HSE06 run on m-zirconia, N(O)–N(O) complex, charge +2, spin 1, on the O site with 3 Zr at a mean 2.09 Å and the O site with 3 Zr at a mean 2.09 Å, about C1 symmetry, nucleus: Zr with 5 O at 2.03 to 2.17 Å and 2 N at 2.23 to 2.38 Å, 2.23 Å from the atom with the most spin (remark: the ground state is unsure) finished: net spin on the atom (in its Voronoi cell) = 0.096 electrons, net s spin on the atom (in its PAW sphere) = 0.005 electrons, net p spin on the atom (in its PAW sphere) = 0.003 electrons, net d spin on the atom (in its PAW sphere) = 0.060 electrons, net f spin on the atom (in its PAW sphere) = 0.002 electrons
detailed balance with unit sticking on optB88-vdW//rev-vdW-DF2 run on BH2OC(CF3)(CHC(CF3)(O))(ads) on Ir(111) (remark: the same calculation in rev-vdW-DF2 missed its lab check on binding energies; a bond is so stretched that an adsorbate may be little more than its pieces; a lower, chelated state may have been missed; some starts fell apart, so it may be short-lived) finished: log10 of the desorption rate constant in s⁻¹ (200 °C) = -4.4, log10 of the desorption rate constant in s⁻¹ (300 °C) = -0.3, log10 of the desorption rate constant in s⁻¹ (400 °C) = 2.5
optB88-vdW//rev-vdW-DF2 run on the reaction H2O* + I* → HI* + OH* on Si-terminated Mo5Si3(110) (remark: not checked against measurements) finished: reaction energy (each species adsorbed separately) = 0.91 eV
LC-ωPBE-D3(BJ)/SMD//B3LYP-D4 run on Si–N bond cleavage in water of the SiON model cluster Si(OSiH3)(NH2)2–NHSiH3 by HF with added H3PO4, associative route in 1 M pre-associated etchant with 3 extra explicit solvent waters (remark: this method missed its lab check) finished: Gibbs energy of the first transition state relative to the separated reactants (Si-F forms, 25 °C) = -2.9 kJ/mol, Gibbs energy of the first intermediate relative to the separated reactants (adduct, 25 °C) = -51.1 kJ/mol, Gibbs energy of the second intermediate relative to the separated reactants (adduct, 25 °C) = -77.2 kJ/mol, Gibbs energy of the third transition state relative to the separated reactants (Si-O forms, 25 °C) = -40.3 kJ/mol, Gibbs energy of the third intermediate relative to the separated reactants (adduct, 25 °C) = -74.2 kJ/mol, Gibbs energy of the fourth transition state relative to the separated reactants (2 H transfers, 25 °C) = -66.3 kJ/mol